DFT results

Formula  Symmetry  Case  Method  Remark  Result
Sr-Mg-Bi compound Sr2MgBi2  Cmc21, #36  -  LDA  -  average electron effective mass 0.04 m0
La-Ir-In compound LaIrIn2  Cmcm, #63  (001) surface plane, 12.2 Å film  HSE  doubtful: it includes the strain energy of another functional's geometry  surface energy γ 1.2 J/m^2
Pd6SnSb2 (palladium tin antimonide)  P-62m, #189  (10-10) surface plane, 19.3 Å film  HSE  -  density of states within about 0.2 eV of the Fermi energy 0.284 states/eV per atom
FeIn2O4  I41/amd  neutral Fe-on-In antisite, 28-atom cell  AM05  -  density of states within about 0.4 eV of the Fermi energy 0.553 states/eV per atom; spin polarization around the Fermi energy -96.77 %; net spin magnetisation per cell 21.18 Bohr magnetons; maximum local spin moment 3.736 Bohr magnetons
Ti5RhSb2 (titanium rhodium antimonide)  I4/mcm, #140  (101) surface plane, 6.9 Å film  GGA-PBEsol  -  work function 3.9 eV
Hg5O4Cl2  Ibam, #72  sulfur at the oxygen position, 1 in 16  r2SCAN+D3(BJ)-ATM  -  substitution energy 0.4 eV
Ca-Ag-Ga-Al compound Ca2Ag3Ga4Al  P-4m2, #115  neutral vacancy on the silver sublattice (5-fold site), 30-atom cell  LDA  -  density of states within about 0.4 eV of the Fermi energy 0.448 states/eV per atom
Mg2Ir3Sb  P-3m1  (10-10) surface, 7.7 Å film  HISS  -  density of states within about 0.2 eV of the Fermi energy 0.440 states/eV per atom
dizirconium silicide (Zr2Si)  I4/mcm, #140  cobalt at the silicon position, 1 in 8  HSE  -  density of states within about 0.4 eV of the Fermi energy 0.566 states/eV per atom
BaNbP2O8  C2/m, #12  chlorine at the oxygen position (site 2 of 3), 1 in 24  SCAN+rVV10  doubtful: the average over energy may be far from the value at the Fermi level itself, and can even change the other way  density of states within about 0.4 eV of the Fermi energy 0.474 states/eV per atom
HfSiC2  Pmc21, #26  (010) surface plane, 18.6 Å film  revTPSS  -  ionization potential (IP) 3.6 eV
WTe2  Pmn21  -  r2SCAN+rVV10  -  density of states within about 0.4 eV of the Fermi energy 0.222 states/eV per atom